| compound | space group | system | lab value | method | remark | calculated energy gap [eV] |
|---|---|---|---|---|---|---|
| orthorhombic SrAu2PdGe | Imm2, #44 | - | - | HSE06 | - | 0.00 |
| tetragonal Au2ZnSnTe4 | I-4, #82 | - | - | LDA | - | 0.00 |
| trigonal AuSnSb | P3m1, #156 | - | - | SCAN+rVV10 | - | 0.00 |
| trigonal Rb2InScS4 | P-3m1, #164 | - | - | HSE06 | - | 3.05 |
| MgCN2 | R-3m | +1% uniaxial strain along [0001] | - | r2SCAN | - | 4.15 |
| hexagonal YZnAs | P-6m2, #187 | - | - | HSE06 | - | 0.00 |
| orthorhombic Mo2TaNbC4 | Pmmm, #47 | - | - | PBEsol | - | 0.00 |
| Ca4ZnSe5 | R-3m | - | - | GW (G0W0@PBEsol) | - | 3.00 |
| Cu2Ga2STe3 | C2 | +2% biaxial strain in the (001) plane, other dimensions held | - | r2SCAN | - | 0.56 |
| rhombohedral bismuth(III) oxide | R-3c, #167 | - | Bi2O3 (δ): band gap 2.75 eV (indirect) | r2SCAN+D4 | - | 2.55 |
| 2H-tungsten diselenide | - | (0001)-plane biaxial strain: +4.5%, cell clamped out of plane | unstrained WSe2 (layer-type, P63/mmc): band gap 1.2 eV | evGW@r2SCAN | - | 0.98 |
| CuAu-ordered copper aluminium diselenide | P-4m2, #115 | - | CuAlSe2 (chalcopyrite, I-42d): band gap 2.67 eV (298 K) | ωB97X | - | 6.50 |
| orthorhombic Pb3CdTe4 | Cmmm, #65 | - | - | HSE06 | doubtful: so small a gap may close between the k-points | 0.08 |
| CsRb3C4N4 | Fmm2 | - | - | N12 | - | 5.42 |
| Ni2CuZn | C2/m | on the lattice of Ir2CuZn | - | AM05 | - | 0.00 |
| Ga2BP3 | I-4m2 | on the lattice of Al2BP3 | - | HSE12 | - | 1.76 |